Computed values

At the rev-vdW-DF2 level, Co(acac)2 adsorbed on Co/Si-terminated CoSi(100) (acac: acetylacetonate) shows a shortest adsorbate-to-substrate Co–Si bond distance of 2.32 Å, a shortest Co(adsorbate)–Co(surface) bond length of 2.70 Å, a shortest adsorbate-to-substrate O–Co bond distance of 2.09 Å, a shortest adsorbate-to-substrate C–Co bond distance of 2.17 Å, a max. C-C bond length (adsorbate) of 1.50 Å and a maximum Co-O bond length within the adsorbate of 1.89 Å.
According to rev-vdW-DF2, Co(cyclo[C(CHCH3)CHCHCHCH]) adsorbed on Si-terminated CoSi2(111) has a shortest adsorbate-to-substrate Co–Si bond distance of 2.37 Å, a shortest Co(adsorbate)–Co(surface) bond length of 2.63 Å, a shortest adsorbate-to-substrate C–Si bond distance of 1.97 Å, a max. C-C bond length (adsorbate) of 1.52 Å and a maximum Co-C bond length within the adsorbate of 2.09 Å.